Crystal  Symmetry  System  Functional  Remark  Formation energy with Fermi level in mid gap [eV]
GeSb₄S₇  P2₁/m  Sn_{Sb} center, Wyckoff position 2e (0.85, 0.25, 0.45), at the chemical potential limit most favorable to the defect  r2SCAN+rVV10 with HSE06 band edges  further charges may be stable  0.27